Simulation summary

Compound, Space group, Functional, Density of states within about 0.4 eV of the Fermi level [states/eV per atom]
W₃MoGeSi₇, Pm, LDA (VWN), 0.144